DFT results

According to PBEsol on r2SCAN geometries, Ga migration by the vacancy mechanism in MoN in Pnma (on Mo's site, paired with a vacancy of Mo, axes b < c < a) (remark: the same calculation in r2SCAN missed its lab check; the perfect host can distort, which makes this less sure; a structure wasn't relaxed in its final electronic state) has an activation energy of diffusion at a fixed vacancy concentration of 2.89 eV.

According to r²SCAN, an O atom (bonded to 3 In and 1 Zn at 2.02 to 2.26 Å) in amorphous InZnO_x (In/Zn = 1/2) (quenched, defect-free, sample ID 3) (remark: such values missed their lab check; a learned potential made the glass) has a quadrupole coupling C_Q of ¹⁷O of -2.71 MHz and a field-gradient asymmetry η of 0.57.